Computed values

| Crystal | Case | Theory | Remark | Lower end of the Al–Al bond-length range [Å] | Longest Al–Al bond length [Å] | r(Al_surf–Mo_ads) [Å] |
|---|---|---|---|---|---|---|
| bare (111)-oriented aluminum surface | surface Al atom (bonded to 9 Al, and to Mo of the adsorbate; 0.1 Å below the adsorbate-free surface's top heavy atom) beside the adsorbed product of the step MoO2Cl2 → MoO2Cl* + Cl*, coverage 0.91 per nm² | r2SCAN+rVV10 | not fully relaxed in its magnetic state; the product may have lower forms | 2.78 | 3.00 | 2.53 |